Y$_{4}$CoIn$_{3}$ intermetallic (space group P4/mmm) was studied in r²SCAN, where its average volume of yttrium atoms by Bader partitioning equals 17.9 Å3, its average volume of cobalt atoms by Bader partitioning equals 25.3 Å3 and its average volume of indium atoms by Bader partitioning equals 33.9 Å3.

Ba$_{4}$SbS$_{2}$ (space group Cmcm) was studied in r2SCAN+rVV10, where its magnitude of the S quadrupole coupling constant equals 1.39 MHz and its highest-frequency S NQR line equals 0.736 MHz.

ScNbRu$_{2}$ intermetallic (space group Pmma) was studied in r²SCAN, where its bare conduction-electron plasma energy E$_{p}$ equals 4.23 eV, its minimum Drude plasma frequency over polarization directions equals 3.60 eV, its lowest plasmon energy ħω_pl equals 11.47 eV, its percentage of solar radiation absorbed by an opaque slab equals 43 %, its light transmittance τ$_{v}$ of a 10 nm layer equals 14 % and its hyperbolic bandwidth equals 0.00 eV.

the barium palladium gallium antimonide BaPd$_{2}$GaSb (space group P4/nmm) was studied in r²SCAN, where its nearest-neighbour bond length d(Pd–Ga) equals 2.57 Å, its nearest-neighbour bond length d(Pd–Sb) equals 2.73 Å and its nearest-neighbour bond length d(Ba–Pd) equals 3.49 Å.